Relaxed structures from a DFT study of Au on Si's site next to interstitial Mn in Si (Fd-3m)

They can include metastable forms, forms that only their symmetry keeps from distorting, and reference structures, such as a clean host or a free molecule. Many lattices were held, and may come from another functional. Learned potentials proposed many of the starting structures, and made any amorphous part.

A supercell with the defect (1 Au, 1 Mn and 215 Si atoms, charge +1, net moment 5 μB), relaxed in HSE06:
217
Lattice="16.3327 0 0 0 0 16.3327 0 -16.3327 0" pbc="T T T"
Si 0.684 -15.652 0.682
Si 6.129 -15.651 0.676
Si 11.571 -15.655 0.683
Si 3.406 -12.929 0.677
Si 8.848 -12.931 0.68
Si 14.292 -12.935 0.685
Si 0.679 -10.211 0.686
Si 6.125 -10.208 0.681
Si 11.568 -10.212 0.682
Si 3.402 -7.483 0.688
Si 8.844 -7.488 0.682
Si 14.286 -7.487 0.685
Si 0.681 -4.763 0.687
Si 6.126 -4.761 0.686
Si 11.564 -4.768 0.685
Si 3.405 -2.038 0.683
Si 8.846 -2.042 0.68
Si 14.291 -2.043 0.686
Si 4.77 -14.288 2.035
Si 10.21 -14.291 2.04
Si 15.653 -14.295 2.045
Si 2.047 -11.56 2.031
Si 7.487 -11.569 2.041
Si 12.929 -11.573 2.04
Si 10.206 -8.85 2.041
Si 4.766 -8.844 2.043
Si 15.651 -8.847 2.041
Si 2.043 -6.12 2.048
Si 7.484 -6.125 2.043
Si 12.927 -6.125 2.045
Si 4.763 -3.4 2.046
Si 10.206 -3.403 2.044
Si 15.655 -3.4 2.046
Si 2.045 -0.679 2.044
Si 7.495 -0.676 2.033
Si 12.932 -0.68 2.047
Si 8.852 -15.65 3.399
Si 14.297 -15.66 3.412
Si 3.41 -15.643 3.394
Si 0.683 -12.909 3.379
Si 6.128 -12.929 3.4
Si 11.571 -12.933 3.402
Si 3.406 -10.205 3.398
Si 8.846 -10.208 3.403
Si 14.291 -10.212 3.397
Si 0.683 -7.489 3.399
Si 6.123 -7.482 3.404
Si 11.565 -7.487 3.401
Si 3.398 -4.753 3.413
Si 8.839 -4.761 3.402
Si 14.292 -4.763 3.403
Si 0.683 -2.039 3.406
Si 6.14 -2.036 3.387
Si 11.569 -2.04 3.405
Si 2.051 -14.249 4.725
Si 4.788 -0.671 4.738
Si 7.493 -14.288 4.758
Si 12.934 -14.292 4.763
Si 4.769 -11.561 4.758
Si 10.209 -11.572 4.76
Si 15.654 -11.569 4.757
Si 12.923 -8.858 4.752
Si 2.043 -8.848 4.76
Si 7.485 -8.844 4.761
Si 4.762 -6.119 4.765
Si 10.196 -6.128 4.755
Si 15.651 -6.128 4.757
Si 2.044 -3.382 4.78
Si 7.481 -3.399 4.765
Si 12.936 -3.402 4.766
Si 10.209 -0.679 4.763
Si 15.672 -0.677 4.779
Si 11.571 -15.652 6.122
Si 0.709 -15.597 6.078
Si 6.132 -15.643 6.117
Si 3.412 -12.92 6.115
Si 8.85 -12.93 6.121
Si 14.293 -12.929 6.122
Si 0.685 -10.211 6.12
Si 6.129 -10.206 6.122
Si 11.565 -10.211 6.123
Si 3.408 -7.491 6.12
Si 8.839 -7.484 6.124
Si 14.298 -7.507 6.107
Si 0.687 -4.774 6.124
Si 6.114 -4.754 6.13
Si 11.55 -4.756 6.109
Si 3.423 -2.002 6.103
Si 8.845 -2.038 6.123
Si 14.302 -2.042 6.141
Si 12.833 -6.223 7.428
Si 2.118 -0.549 7.409
Si 10.208 -14.293 7.483
Si 15.667 -14.284 7.473
Si 4.803 -14.25 7.476
Si 2.047 -11.568 7.481
Si 7.497 -11.561 7.48
Si 12.928 -11.571 7.481
Si 10.186 -8.864 7.479
Si 15.648 -8.861 7.483
Si 4.767 -8.849 7.484
Si 2.045 -6.132 7.48
Si 7.479 -6.12 7.484
Si 15.61 -3.477 7.483
Si 4.747 -3.381 7.482
Si 10.201 -3.404 7.486
Si 7.482 -0.678 7.482
Si 12.938 -0.674 7.485
Au 0.799 -1.972 8.722
Si 8.845 -15.654 8.843
Si 3.449 -15.596 8.818
Si 14.294 -15.636 8.836
Si 0.685 -12.925 8.843
Si 6.148 -12.909 8.844
Si 11.563 -12.926 8.842
Si 3.408 -10.211 8.843
Si 8.841 -10.211 8.848
Si 14.288 -10.216 8.847
Si 0.693 -7.505 8.833
Si 6.126 -7.488 8.844
Si 14.185 -4.882 8.765
Si 3.397 -4.77 8.838
Si 8.84 -4.762 8.846
Si 6.121 -2.038 8.845
Si 11.568 -2.032 8.833
Si 11.526 -7.528 8.863
Si 2.055 -14.283 10.194
Si 7.482 -14.295 10.205
Si 12.929 -14.28 10.205
Si 4.77 -11.568 10.206
Si 10.201 -11.572 10.209
Si 15.655 -11.571 10.206
Si 2.044 -8.86 10.211
Si 12.92 -8.867 10.209
Si 7.486 -8.846 10.209
Si 15.642 -6.195 10.217
Si 4.767 -6.125 10.208
Si 10.196 -6.125 10.209
Mn 15.67 -3.498 10.192
Si 7.481 -3.4 10.205
Si 12.903 -3.407 10.207
Si 4.748 -0.676 10.188
Si 10.204 -0.684 10.208
Si 15.655 -0.619 10.212
Si 2.04 -3.473 10.255
Si 6.115 -15.66 11.563
Si 0.693 -15.631 11.571
Si 11.559 -15.641 11.557
Si 3.406 -12.927 11.567
Si 8.842 -12.936 11.568
Si 14.292 -12.927 11.568
Si 0.681 -10.216 11.572
Si 6.13 -10.211 11.568
Si 11.561 -10.219 11.575
Si 3.42 -7.507 11.562
Si 8.841 -7.487 11.574
Si 14.268 -7.514 11.591
Si 6.123 -4.762 11.568
Si 11.562 -4.776 11.581
Si 3.386 -2.039 11.559
Si 8.842 -2.043 11.568
Si 14.247 -1.957 11.615
Si 0.759 -4.882 11.676
Si 4.764 -14.292 12.926
Si 10.202 -14.29 12.932
Si 15.655 -14.277 12.934
Si 2.045 -11.571 12.932
Si 7.487 -11.573 12.93
Si 12.926 -11.575 12.934
Si 4.775 -8.858 12.936
Si 15.65 -8.868 12.94
Si 10.203 -8.85 12.931
Si 7.481 -6.125 12.932
Si 12.921 -6.134 12.939
Si 4.761 -3.401 12.923
Si 10.198 -3.404 12.931
Si 2.042 -0.672 12.926
Si 7.48 -0.68 12.927
Si 2.099 -6.223 13.027
Si 15.651 -3.406 12.959
Si 12.871 -0.639 12.988
Si 3.406 -15.65 14.291
Si 8.844 -15.655 14.289
Si 14.302 -15.641 14.301
Si 0.685 -12.925 14.298
Si 6.126 -12.933 14.289
Si 11.568 -12.935 14.292
Si 3.404 -10.211 14.294
Si 8.846 -10.212 14.292
Si 14.285 -10.219 14.3
Si 0.664 -7.528 14.334
Si 6.126 -7.486 14.294
Si 11.561 -7.495 14.299
Si 3.418 -4.756 14.309
Si 8.842 -4.767 14.294
Si 14.278 -4.776 14.299
Si 11.547 -2.056 14.313
Si 0.694 -2.032 14.294
Si 6.122 -2.04 14.291
Si 7.488 -14.291 15.65
Si 2.043 -14.292 15.652
Si 12.928 -14.29 15.659
Si 4.767 -11.57 15.65
Si 10.208 -11.572 15.653
Si 15.651 -11.573 15.66
Si 2.049 -8.864 15.673
Si 12.928 -8.85 15.656
Si 7.486 -8.85 15.653
Si 4.772 -6.128 15.664
Si 10.203 -6.126 15.655
Si 15.652 -6.125 15.664
Si 2.042 -3.404 15.66
Si 7.483 -3.403 15.652
Si 12.928 -3.404 15.663
Si 4.765 -0.679 15.652
Si 10.199 -0.676 15.661
Si 15.652 -0.683 15.657
